With DFT (PBEsol), we obtain for MgSiPAs in R3m (+3% biaxial strain in the (0001) plane) (remark: doubtful) an energy relative to the unstrained cell of 11.21 meV/atom.
With DFT (PBE), we obtain for Sn2CGe in R3m a density of 5.849 g/cm³, a mean distance to the nearest neighbour of 2.348 Å, a lattice constant a of 3.969 Å, a lattice constant c of 20.11 Å and a mean distance from the Sn site to its first shell of neighbours of 2.335 Å.